First-principles data

According to finite-field PBEsol, those unreacted Ge-H bonds that were held in place (4 per cell) around the step Ge-H* + SiMe3(NMe2) → Ge-SiMe3* + HNMe2 on Ge(111), with one H on each top Ge atom (1.2 nm² cell) (remark: not checked against measurements; the product may have lower forms; each bond is taken as a local mode) has an integrated molar absorption coefficient summed over their IR stretching bands (after the step, field normal to the surface) of 75 km/mol.
According to finite-field PBEsol, those unreacted Si-H bonds that were held in place (4 per cell) around the step Si-H* + SiCl4 → Si-SiCl3* + HCl on H/Si(100)-(2×1) at 1 ML coverage (one H on each dimerized Si) (A_cell = 1.2 nm²) (remark: not checked against measurements; each bond is taken as a local mode) has a summed IR stretch intensity (before the step, E ⊥ surface) of 55 km/mol.